First-principles data

[r²SCAN+SOC] ZrPdSb [Pnma], neutral palladium vacancy, 24-atom cell, chemical potentials of the pure elements (remark: doubtful: it includes the strain energy of another functional's geometry): energy of formation = 0.79 eV
[PET-OMat-S+D3(BJ) (machine-learned potential)] Ba2ZnNAs [P21/m], neutral interstitial nitrogen, 30-atom cell, chemical potentials of the pure elements: energy of formation = 0.61 eV
[PBEsol] InGa3P2Sb2 [P-4m2], neutral phosphorus on the indium site, 32-atom cell, chemical potentials of the pure elements: energy of formation = 2.09 eV
[PBEsol] Au3Zn13 [Amm2], neutral nitrogen interstitial, Zn-rich environment, 32 atoms per supercell (remark: doubtful): energy of formation = 1.03 eV
[PBEsol] TaWGe2Si2 [P4/mmm], neutral germanium on the tungsten site, 24-atom cell, chemical potentials of the pure elements: energy of formation = 4.05 eV
[SevenNet-0 (machine-learned potential)] YMnPt6 [P4/mmm], neutral platinum vacancy (next to 2 Mn, 8 Pt and 2 Y), 32-atom cell, chemical potentials of the pure elements: energy of formation = 1.43 eV
[PET-OMat-S (machine-learned potential)] TiMnIrGe [F-43m], neutral iridium vacancy, 32-atom cell, chemical potentials of the pure elements: energy of formation = 1.77 eV
[OFR2] Pd2Te3 [R-3], neutral N interstitial, 40-atom cell, Pd-rich (remark: doubtful: it includes the strain energy of another functional's geometry): energy of formation = 2.35 eV
[LDA] MgTi2Pd4Zn [R-3m], neutral palladium on the magnesium site, 32-atom cell, chemical potentials of the pure elements (remark: doubtful: it includes the strain energy of another functional's geometry): energy of formation = 0.49 eV
[r²SCAN+D3(BJ)] Te2Se [R3m], neutral tellurium vacancy (6-fold site), Te-rich environment, 48 atoms per supercell: energy of formation = 0.73 eV
[PBEsol] CdHg3Zn2Te6 [Pm], neutral mercury vacancy (site 2 of 3), 24-atom cell, chemical potentials of the pure elements: energy of formation = 1.46 eV
[r²SCAN] TiSbTe [C2/m], neutral antimony vacancy, 30-atom cell, chemical potentials of the pure elements: energy of formation = 0.90 eV